Computed values

Al5Ir4Ta(110) surface (space group P4/mmm), 8.3-Å-thick slab / r2SCAN / surface energy per unit area: 2.19 J/m²